Simulation summary

We ran LDA on CsCl-type AuMg and found that its D(E) averaged from about 0.2 eV below to about 0.2 eV above E_F is 0.272 states/eV per atom and its mean Fermi velocity ⟨v_F⟩ is 13.07 10⁵ m/s.
When TiVO4 (P1) is calculated with r2SCAN, the D(E) averaged from about 0.4 eV below to about 0.4 eV above E_F is 0.278 states/eV per atom, the degree of spin polarisation around E_F is 99.30 % and the maximum local spin moment is 0.787 μB.
We ran HSE03 on a (111) slab of cuprite Cu₂O (7.5 Å thick) and found that its calculated E_g^dir is 1.643 eV. In experiments on bulk Cu2O (cuprite, Pn-3m), the band gap is 2.2 eV.
We ran PBE+D3(BJ) on a sheet of GaGeTe (R-3m) (2 layers) and found that its cleavage energy E_cl is 0.32 J m⁻².
We ran MACE-MPA-0 (machine-learned potential) on L12 CuPt₃ (Pm3̄m, #221) and found that its Debye temperature Θ_D from the average sound velocity is 277.0 K.
When η-AuSn₄ (Ccce, #68) is calculated with vdW-DF, the heat of formation is 0.02 eV atom⁻¹. In the lab, AuSn4 (phase not stated) shows a formation enthalpy of -9.25 kcal/mol (298.15 K).
When Br substituting for S (site 1 of 4) in Nb2WMoS8 (P-6m2) (1 in 24) is calculated with PBE (remark: doubtful), the D(E) averaged from about 0.4 eV below to about 0.4 eV above E_F is 0.325 states/eV per atom.
When a sheet of InS (R3m) (4 layers) is calculated with HSE06@PBE, the calculated energy band gap is 1.68 eV. In experiments on bulk InS (β, orthorhombic, Pnnm), the band gap is 2.07 eV (indirect).
We ran WC on an isolated sheet of W₂MoTeS₃Se₂ and found that its electron effective mass m* is 0.46 mₑ.
When a (010) slab of α-HGaO₂ (4.5 Å thick) is calculated with PBE, the conduction band minimum below the vacuum level is 5.58 eV.
When a (100) slab of InBi (P4/nmm, #129) (12.2 Å thick) is calculated with WC, the workfunction is 4.09 eV.
We ran optB88-vdW on a (112̄0) slab of Ga₃Al₂P₅ (R3m, #160) (5.8 Å thick) (remark: doubtful: it includes the strain energy of another functional's geometry) and found that its surface energy is 1.05 J m⁻².
We ran PBEsol on BaSrHfSnO₆ (I4̄, #82) and found that its theoretical density is 7.432 g cm⁻³, its mean nearest-neighbour (NN) spacing is 2.193 angstrom, its cell length a is 5.781 angstrom, its c lattice constant is 8.265 angstrom, its average distance from Sr to its 8 nearest neighbors is 2.772 angstrom and its average distance from Ba to its 8 nearest neighbors is 2.830 angstrom.
We ran PBE on a (010) slab of PtPdSi₂ (Pmc2₁, #26) (6.1 Å thick) and found that its D(E) averaged from about 0.2 eV below to about 0.2 eV above E_F is 0.497 states/eV per atom.
When a (110) slab of chalcopyrite-type ZnSnSb₂ (6.7 Å thick) is calculated with HSEsol (remark: doubtful: the gap is so narrow that the bands may be crossed or inverted), the calculated energy band gap is 0.11 eV. Measurements on bulk ZnSnSb2 (chalcopyrite, I-42d) find a band gap of 0.4 eV (298 K).
We ran r2SCAN+SOC on Zn₆Se₂STe₃ (P31m, #157) and found that its energy relative to the composition-weighted average of Zn₂SeTe and Zn₂STe in their P3m1 forms is -1.363 meV atom⁻¹.